With r2SCAN+rVV10, we obtain for La6As2PTe3 (space group C2/m) a plasma frequency of 3.03 eV, a r.m.s. Fermi speed of 4.99 ×10⁵ m/s, a λ × ρ0 of 28.1 ×10⁻¹⁶ Ω m², a minimum plasma frequency of 2.62 eV, a largest principal plasma frequency of 3.34 eV and a resistivity × MFP along the best axis of 23.9 ×10⁻¹⁶ Ω m².

Calculations on orthorhombic TlNbTeO6 (space group Ima2) with DFT (r2SCAN) yield a nearest-neighbour bond length d(Nb–O) of 1.82 Å, a nearest-neighbour bond length d(Te–O) of 1.90 Å and a nearest-neighbour bond length d(Tl–O) of 2.85 Å.

With DFT (r2SCAN), we obtain for tetragonal ScTi2Co3 (space group P4/mmm) a C11 of 261 GPa, a C12 of 80.0 GPa, a C13 of 80.8 GPa, a C33 of 263 GPa, a C44 of 82.0 GPa and a C66 of 82.8 GPa.

Calculations on monoclinic Sr2TiO(AsO4)2 (space group Cc) with DFT (r2SCAN) yield a C44 of 51.8 GPa, a C55 of 66.6 GPa, a C66 of 31.7 GPa, a C15 of -15.8 GPa, a C25 of 4.2 GPa and a C35 of 3.9 GPa.

Calculations on Ni2Rh3Pt3 (space group Pmmm) with DFT (r2SCAN) yield a Ni-site Vzz of -1.38 ×10²¹ V/m², an EFG asymmetry (Ni) of 0.23, an abs(CQ) for Ni of 5.40 MHz and a highest pure quadrupole resonance frequency of nickel of 2.73 MHz.

Calculations on hexagonal ZrAgIn (space group P6_3/mmc) with DFT (r2SCAN) yield a volume of 20.4 A^3/atom.

With DFT (r2SCAN), we obtain for triclinic Cs2CaPu3O12 (space group P-1) a net magnetization of 0.11 Bohr magnetons per atom.

Calculations on CrFe5Ir6 (space group Immm) with DFT (r2SCAN) yield a Cr-projected spin moment magnitude from a calculation with spin-orbit coupling of 2.56 Bohr magnetons and a Fe-projected spin moment magnitude from a calculation with spin-orbit coupling of 3.22 Bohr magnetons.

With DFT (r2SCAN), we obtain for rhombohedral K2VTe3O12 (space group R-3m) a K 3p electron count per atom (filled states) of 6.0, a barycentre of the filled part of the K 3p band referenced to the valence band edge Ev of -13.19 eV, a V 3d electron count per atom (filled states) of 2.9, a barycentre of the filled part of the V 3d band referenced to the valence band edge Ev of -3.79 eV, a Te 5s electron count per atom (filled states) of 0.7 and a barycentre of the filled part of the Te 5s band referenced to the valence band edge Ev of -11.43 eV.

With r2SCAN+rVV10, we obtain for AgAuSn2Te4 (space group P2/m) a volume-normalized absorption cross section of a small nanosphere in water (400–700 nm) of 8.4 μm²/μm³ and a volume-normalized absorption cross section of a small nanosphere in water (700–1350 nm) of 5.1 μm²/μm³.

Calculations on cubic LaYAgZn (space group F-43m) with DFT (r2SCAN) yield a nearest-neighbour bond length d(La–Ag) of 3.21 Å and a nearest-neighbour bond length d(Y–Zn) of 3.21 Å.

With DFT (r2SCAN), we obtain for tetragonal Sc3RhGa2 (space group P4/mmm) a volume-normalized absorption cross section of a small nanosphere in water (400–700 nm) of 16 μm²/μm³ and a volume-normalized absorption cross section of a small nanosphere in water (700–1350 nm) of 4.1 μm²/μm³.

With hybrid DFT (HSE06), we obtain for Ca2FeVO6 (space group P21/c) a computed VBM–CBM gap of 2.55 eV.

Calculations on monoclinic Na2TlIn3I6 (space group C2/m) with r2SCAN+rVV10 yield a nearest-neighbour bond length d(Na–I) of 3.17 Å, a nearest-neighbour bond length d(In–I) of 3.31 Å and a nearest-neighbour bond length d(Tl–I) of 3.41 Å.

Calculations on cubic Dy4CrGa12 (space group Im-3m) with DFT (r2SCAN) yield an ε1 at 633 nm of -6.1 and an ε″(633 nm) of 25.

Calculations on monoclinic KTiSn2Cl8 (space group P2/m) with r2SCAN+U+rVV10 yield a net magnetization of 0.00 Bohr magnetons per atom.

With DFT (r2SCAN), we obtain for orthorhombic CaPd5B2 (space group Immm) (remark: elastically unstable) a C44 of -33.8 GPa, a C55 of 106 GPa and a C66 of 54.6 GPa.

Calculations on tetragonal MgZrSn (space group P4/nmm) with DFT (r2SCAN) yield a mean Mg Bader volume of 6.9 Å3, a mean Zr Bader volume of 19.6 Å3 and a mean Sn Bader volume of 40.1 Å3.

Calculations on tetragonal CeGa2Al2 (space group I4/mmm) with DFT (r2SCAN) yield a dNN(Ga–Ga) of 2.51 Å, a nearest-neighbour bond length d(Ga–Al) of 2.60 Å and a nearest-neighbour bond length d(Ce–Ga) of 3.24 Å.

With r2SCAN+rVV10, we obtain for monoclinic Cs2RbTlI4 (space group P2/m) a Rb-site Vzz of 1.13 ×10²¹ V/m², an EFG asymmetry (Rb) of 0.38, an abs(CQ) for Rb of 3.65 MHz, a highest pure quadrupole resonance frequency of rubidium of 1.87 MHz, a Tl-site Vzz of 1.68 ×10²¹ V/m² and an EFG asymmetry (Tl) of 0.01.

Calculations on monoclinic CoAl3 (space group C2/m) with DFT (r2SCAN) (remark: metallic, and in good metals electrons carry most of the heat) yield a bulk/shear modulus ratio of 1.43, a P-wave velocity VP of 7.88 km s⁻¹, a shear wave velocity of 4.74 km s⁻¹, a Debye-averaged speed of sound of 5.24 km s⁻¹, a Debye temperature θD of 644 K and a minimum phonon thermal conductivity of 1.6 W/mK.

Calculations on orthorhombic ordered TiGa0.25Al0.75 (space group Pmmm) with DFT (r2SCAN) (remark: metallic, and in good metals electrons carry most of the heat) yield a bulk/shear modulus ratio of 1.49, a P-wave velocity VP of 7.04 km s⁻¹, a shear wave velocity of 4.19 km s⁻¹, a Debye-averaged speed of sound of 4.63 km s⁻¹, a Debye temperature θD of 549 K and a minimum phonon thermal conductivity of 1.4 W/mK.

Calculations on Y6SbAs3P2 (space group C2/m) with DFT (r2SCAN) yield a L* (CIELAB colour) of 66, a CIELAB red-green coordinate a* of 1, a CIELAB b* of 0.00 and a C* of 1.

With DFT (r2SCAN), we obtain for V4CrIr (space group Cmmm) a N(EF) including spin-orbit coupling of 0.51 per eV per atom and an E_coh (SOC) of 5.07 eV atom⁻¹.

With DFT (r2SCAN), we obtain for trigonal Mn2Ni4Zn3 (space group P-3m1) a bulk modulus B0 of 152 GPa.

Calculations on monoclinic Sr8RhAgAu2 (space group P2/m) with DFT (r2SCAN) yield a ΔEf of -0.38 eV atom⁻¹.

With r2SCAN + SOC, we obtain for Na2Se2 (space group P63/mmc) a valence-band spin splitting Δv of 0.00 meV, a valence-band spin-splitting coefficient α of 0.00 eV Å, a spin-orbit-induced spin splitting in the conduction band of 0.00 meV and a spin-splitting coefficient αCB of 0.00 eV Å.

Calculations on orthorhombic CsKPtP2 (space group Cmcm) with r2SCAN+rVV10 yield a P 3p electron count per atom (filled states) of 3.9 and a barycentre of the filled part of the P 3p band referenced to the valence band edge Ev of -3.26 eV.

Calculations on orthorhombic Ca2NiAs2 (space group Cmc2_1) with DFT (r2SCAN) yield a Ni-site Vzz of -5.48 ×10²¹ V/m², an EFG asymmetry (Ni) of 0.36, an abs(CQ) for Ni of 21.4 MHz and a highest pure quadrupole resonance frequency of nickel of 11.0 MHz.

With r2SCAN+U, we obtain for monoclinic Cs4FeO4 (space group P2_1/c) a C11 of 37.2 GPa, a C12 of 16.2 GPa, a C13 of 21.9 GPa, a C22 of 45.9 GPa, a C23 of 14.9 GPa and a C33 of 38.1 GPa.

With DFT (r2SCAN), we obtain for La5Zn2Ge (space group I4/mcm) a plasma frequency of 1.95 eV, a r.m.s. Fermi speed of 2.12 ×10⁵ m/s, a λ × ρ0 of 30.8 ×10⁻¹⁶ Ω m², a minimum plasma frequency of 1.45 eV, a largest principal plasma frequency of 2.16 eV and a resistivity × MFP along the best axis of 25.8 ×10⁻¹⁶ Ω m².

Calculations on trigonal KCa7Si3O12F3 (space group P31c) with DFT (r2SCAN) yield a C11 of 178 GPa, a C12 of 66.7 GPa, a C13 of 53.4 GPa, a C33 of 141 GPa, a C44 of 52.5 GPa and a C15 of 0.6 GPa.